formula; symmetry; system; functional; calculated smallest valence-to-conduction band gap at the same k-point [eV]
Cu₂HgSiSSe₃(010) slab; Cm, #8; slab thickness = 8.0 Å; HISS; 2.426